Computed values

- InGaZnO4 (amorphous, quench rate = 3 K/ps), Ga atom (bonded to 5 O at 1.87 to 2.07 Å), defect-free, quenched sample 4: r2SCAN with semicore states (remark: such values missed their lab check; a learned potential made the glass) C_Q(⁷¹Ga) 9.3 MHz
- amorphous Ga2O3, Ga atom (bonded to 4 O at 1.81 to 1.85 Å), defect-free, quenched sample 2: LAK on r2SCAN geometries (remark: such values missed their lab check; a learned potential made the glass) C_Q(⁷¹Ga) 17.8 MHz